| Formula | System | Theory | Remark | Result |
|---|---|---|---|---|
| the gas-phase reaction Ta(allyl)Cl4 → TaCl4 + allyl | - | PBE0-D3(BJ) | not checked against measurements | bond dissociation enthalpy at 298 K 173.3 kJ/mol; reaction entropy at 298 K and 1 bar 182 J/(mol K) |
| the gas-phase reaction ScFCl2 → ScCl2 + F | - | r2SCAN-D4//PBE0-D3(BJ) | not checked against measurements | bond dissociation enthalpy at 298 K 653.0 kJ/mol |
| the gas-phase reaction InCl(OiPr)2 → InCl(OiPr) + OiPr | - | CCSD(T)//PBE0-D3(BJ) | not checked against measurements | bond dissociation enthalpy at 298 K 306.6 kJ/mol |
| gas-phase reaction BCl2(SMe) → BCl2 + SMe | - | ωB97M(2)//PBE0-D3(BJ) | not checked against measurements | bond dissociation enthalpy at 298 K 435.9 kJ/mol |
| gas-phase reaction Fe(CO)4(PEt3) → Fe(CO)3(PEt3) + CO | - | ωB97M-V//PBE0-D3(BJ) | this method missed its lab check; the functionals disagree widely; a ground state's spin is unsure | bond dissociation enthalpy at 298 K 156.3 kJ/mol; Gibbs energy of reaction at 298 K and 1 bar 95 kJ/mol; Gibbs energy of reaction at 500 K and 1 bar 54 kJ/mol; Gibbs energy of reaction at 700 K and 1 bar 15 kJ/mol |
| gas-phase reaction SnCl4(NCMe) → SnCl4 + MeCN | NCMe: acetonitrile | ωB97M-V//PBE0-D3(BJ) | not checked against measurements | bond dissociation enthalpy at 298 K 25.7 kJ/mol; Gibbs energy of reaction at 298 K and 1 bar -13 kJ/mol; Gibbs energy of reaction at 500 K and 1 bar -42 kJ/mol; Gibbs energy of reaction at 700 K and 1 bar -71 kJ/mol |
| the gas-phase reaction MoI3 → MoI2 + I | - | r2SCAN-D4//PBE0-D3(BJ) | - | bond dissociation enthalpy at 298 K 255.9 kJ/mol |
| the gas-phase reaction Ga(nPr)3 → Ga(nPr)2 + nPr | - | PBE0-D3(BJ) | not checked against measurements | bond dissociation enthalpy at 298 K 287.4 kJ/mol; reaction entropy at 298 K and 1 bar 215 J/(mol K) |
| gas-phase reaction Zr(vinyl)Cl3 → ZrCl3 + vinyl | - | r2SCAN-D4//PBE0-D3(BJ) | not checked against measurements | bond dissociation enthalpy at 298 K 313.5 kJ/mol |
| gas-phase reaction IrCp(C2H4)(CO) → IrCp(C2H4) + CO | - | r2SCAN-D4//PBE0-D3(BJ) | not checked against measurements | bond dissociation enthalpy at 298 K 281.5 kJ/mol |
| the gas-phase reaction AlFCl2 → AlCl2 + F | - | ωB97M-V//PBE0-D3(BJ) | not checked against measurements | bond dissociation enthalpy at 298 K 641.7 kJ/mol; Gibbs energy of reaction at 298 K and 1 bar 601 kJ/mol; Gibbs energy of reaction at 500 K and 1 bar 573 kJ/mol; Gibbs energy of reaction at 700 K and 1 bar 545 kJ/mol |
| the gas-phase reaction AsH2(NiPr2) → AsH2 + NiPr2 | - | ωB97M-V//PBE0-D3(BJ) | not checked against measurements | bond dissociation enthalpy at 298 K 211.2 kJ/mol; Gibbs energy of reaction at 298 K and 1 bar 158 kJ/mol; Gibbs energy of reaction at 500 K and 1 bar 122 kJ/mol; Gibbs energy of reaction at 700 K and 1 bar 86 kJ/mol |
| gas-phase reaction Hf(OMe)4(AsH3) → Hf(OMe)4 + AsH3 | - | CCSD(T)//PBE0-D3(BJ) | not checked against measurements | bond dissociation enthalpy at 298 K 10.5 kJ/mol |
| gas-phase reaction SnMe3(CH2SiMe3) → SnMe3 + CH2SiMe3 | - | PBE0-D3(BJ) | - | bond dissociation enthalpy at 298 K 287.5 kJ/mol; reaction entropy at 298 K and 1 bar 198 J/(mol K) |
| the gas-phase reaction HfF(NMe2)3 → Hf(NMe2)3 + F | - | ωB97M-V//PBE0-D3(BJ) | not checked against measurements | bond dissociation enthalpy at 298 K 685.0 kJ/mol; Gibbs energy of reaction at 298 K and 1 bar 645 kJ/mol; Gibbs energy of reaction at 500 K and 1 bar 616 kJ/mol; Gibbs energy of reaction at 700 K and 1 bar 588 kJ/mol |
| gas-phase reaction InMe2(CH2SiMe3) → InMe2 + CH2SiMe3 | - | r2SCAN-D4//PBE0-D3(BJ) | not checked against measurements | bond dissociation enthalpy at 298 K 245.8 kJ/mol |
| the gas-phase reaction NbF5(NHMe2) → NbF5 + HNMe2 | - | ωB97M(2)//PBE0-D3(BJ) | not checked against measurements | bond dissociation enthalpy at 298 K 138.9 kJ/mol |
| gas-phase reaction AlH2F → AlHF + H | - | ωB97M(2)//PBE0-D3(BJ) | not checked against measurements | bond dissociation enthalpy at 298 K 354.5 kJ/mol |
| gas-phase reaction PH2(OH) → PH2 + OH | - | CCSD(T)//PBE0-D3(BJ) | not checked against measurements | bond dissociation enthalpy at 298 K 367.4 kJ/mol |
| gas-phase reaction RuCpMe(CO)2 → RuCpMe(CO) + CO | - | r2SCAN-D4//PBE0-D3(BJ) | this method missed its lab check | bond dissociation enthalpy at 298 K 234.1 kJ/mol |
| gas-phase reaction B(NMe2) → B + NMe2 | - | PBE0-D3(BJ) | not checked against measurements | bond dissociation enthalpy at 298 K 498.8 kJ/mol; reaction entropy at 298 K and 1 bar 144 J/(mol K) |
| the gas-phase reaction Ga(SiH3)Cl2 → GaCl2 + SiH3 | - | r2SCAN-D4//PBE0-D3(BJ) | not checked against measurements | bond dissociation enthalpy at 298 K 268.2 kJ/mol |
| gas-phase reaction In(NHMe)3 → In(NHMe)2 + NHMe | - | PBE0-D3(BJ) | not checked against measurements | bond dissociation enthalpy at 298 K 241.7 kJ/mol; reaction entropy at 298 K and 1 bar 175 J/(mol K) |
| the gas-phase reaction InH3(py) → InH3 + pyridine | py: pyridine | r2SCAN-D4//PBE0-D3(BJ) | this method missed its lab check | bond dissociation enthalpy at 298 K 83.9 kJ/mol |